PBEsol on rescaled r²SCAN geometries predicts that S at an interstitial site in iridium monosilicide (#62) (under 1 bar each of H2S and H2, if no compound forms) (remark: not checked against measurements) has a log10 of the solubility in S atoms per host atom (100 °C) of -44.2, a log10 of the solubility in S atoms per host atom (400 °C) of -26.0 and a log10 of the solubility in S atoms per host atom (800 °C) of -17.4. RPBE on rescaled r²SCAN geometries gives S trapped at a vacancy in Pt (Fm-3m) (vacancies in equilibrium, under 1 bar each of H2S and H2, if no compound forms) (remark: not checked against measurements; run without spin, though r2SCAN would give the crystal moments) a log10 of the solubility in S atoms per host atom (100 °C) of -20.9, a log10 of the solubility in S atoms per host atom (400 °C) of -12.3 and a log10 of the solubility in S atoms per host atom (800 °C) of -8.1. r²SCAN on rescaled RPBE geometries gives S bound to a monovacancy in cobalt metal (#225) (ferromagnetic, vacancies in equilibrium, under 1 bar each of H2S and H2, if no compound forms) (remark: not checked against measurements; it has a very soft mode at the vacancy, so its vibrations are rough; this functional tends to overestimate metals' moments) a log10 of the solubility in S atoms per host atom (100 °C) of -18.5, a log10 of the solubility in S atoms per host atom (400 °C) of -10.4 and a log10 of the solubility in S atoms per host atom (800 °C) of -6.5. PBEsol on rescaled RPBE geometries predicts that S at an interstitial site in nickel (#225) (ferromagnetic, under 1 bar of S2, if no compound forms) (remark: not checked against measurements) has a log10 of the solubility in S atoms per host atom (100 °C) of -19.0, a log10 of the solubility in S atoms per host atom (400 °C) of -12.9 and a log10 of the solubility in S atoms per host atom (800 °C) of -10.0. PBEsol on rescaled r²SCAN geometries gives S at an interstitial site in trinickel silicide (#221) (under 1 bar each of H2S and H2, if no compound forms) (remark: not checked against measurements; the small cell strains the interstitial, raising its energy) a log10 of the solubility in S atoms per host atom (100 °C) of -57.1, a log10 of the solubility in S atoms per host atom (400 °C) of -32.7 and a log10 of the solubility in S atoms per host atom (800 °C) of -21.2.